Q: What does HSE06 on r2SCAN geometries give for Sb on Si's site at the 90° Shockley partial in Si (space group Fd-3m) (Burgers vector 1/6⟨112⟩, line along ⟨110⟩, glide plane (111), core structure: glide set, with the single-period reconstruction, one defect per 15.4 Å of line) (remark: the same calculation in r2SCAN missed its lab check)?
A: The dislocation binding energy of the defect with charge +1, positive if attractive is 0.28 eV.